DFT results

intermetallic Rh3Ni (I4/mmm) / PBEsol / near-Fermi-level density of states (DOS, window half-width ≈ 0.4 eV): 1.515 states/eV per atom / maximum spin magnetic moment on a single atom: 0.000 Bohr magnetons
intermetallic Ti3Fe (Cmcm) / r2SCAN+rVV10 / near-Fermi-level density of states (DOS, window half-width ≈ 0.4 eV): 1.208 states/eV per atom